HSE06 gives MgHgTe2 [Pmn21] (+1.5% uniaxial strain along [010]) a theoretical bandgap of 1.3 eV.